Within HSE, a C dangling bond (backed by three Si) with Al in place of the C near the interface of SiO2 on the polar faces of 4H-SiC (0.9 Å into the 4H-SiC from interface 2, the C face, (000-1), of 4H-SiC against SiO2) (remark: one site in one model; its depth differs with its charge; this method missed its lab check) is found to have an a_iso (27Al, atom with the most spin, q = -1) of 1200.4 MHz.

Within rev-vdW-DF2, the band of the S-H stretch of weakly hydrogen-bonded SH bonded to Si and Zn (one mode per cell) at the reacting site after the step S-H* + SiMe3(NMe2) → S-SiMe3* + HNMe2 on sphalerite-type ZnS(110) with a 2:1 mix of molecular and dissociated (SH + H) H2S, totaling one molecule per surface Zn (1.2 nm² supercell) (remark: the product may have lower forms) is found to have an avg. bond length (stretching bonds) of 1.365 Å.

Within DFT-LDA, BaTiO3 (perovskite, 8 f.u. cell, 6 La in place of Ba, 6 Al in place of Ti) (one quasi-random cell, stress-free, space group Ama2, pseudocubic axes a ≤ b ≤ c) (remark: the same calculation in r2SCAN+rVV10 missed its lab check) is found to have a wavenumber of the soft transverse optical phonon polarised along a of 168 cm⁻¹, a soft-mode frequency (E ∥ b) of 173 cm⁻¹, a soft-mode frequency ωs in the c direction of 173 cm⁻¹, a soft-mode fraction of the ionic dielectric tensor component ε_ion,aa of 0.45, a soft-mode fraction of the ionic dielectric tensor component ε_ion,bb of 0.24 and a fractional soft-mode contribution to ε_ion along c of 0.24.

Within harmonic transition-state theory on RPBE//rev-vdW-DF2, loss of cyclopentadienyl from Al(N(CH3)2)2(Cp)* to give Al(N(CH3)2)2* and (Cp)* on the Al termination of RuAl(100) (remark: an adsorbate's ring lies on the surface, and has nearly left its metal) is found to have a lg(k_fwd/s⁻¹) at 200 °C of 11.2, a lg(k_fwd/s⁻¹) at 300 °C of 11.8 and a lg(k_fwd/s⁻¹) at 400 °C of 12.2.